Crystal, Symmetry, System, Method, Remark, Isotropic ²⁹Si hyperfine parameter A_iso [MHz], ²⁹Si dipolar hyperfine coupling T (A∥ = a_iso + 2T) [MHz]
diamond cubic Si, Fd-3m, "interstitial H, charge 0, spin 1/2, about D3d symmetry, nucleus: Si with 4 Si at 2.35 to 2.36 Å, 4.46 Å from the atom with the most spin, mean of 6 alike", r2SCAN on HSE06 geometries, this charge is never the stable one; probably depends on the cell's size; the isotropic part lacks core polarization, -8.68, -0.32